Computed values

With r2SCAN + T-matrix and Boltzmann transport, we obtain for boron-site arsenic in zinc-blende BP (charge +2, no free-carrier scattering, 1e20 defects/cm³) (remark: this method missed its lab check on dopants that give free carriers) a mean inverse phonon lifetime at 1.5 THz from the defect mass difference alone of 0.16 ns⁻¹, a mean inverse phonon lifetime at 2 THz from the defect mass difference alone of 0.58 ns⁻¹, a mean inverse phonon lifetime at 3 THz from the defect mass difference alone of 4.3 ns⁻¹, a mean inverse phonon lifetime at 4 THz from the defect mass difference alone of 27 ns⁻¹, a mean inverse phonon lifetime at 6 THz from the defect mass difference alone of 250 ns⁻¹ and a mean inverse phonon lifetime at 8 THz from the defect mass difference alone of 84 ns⁻¹.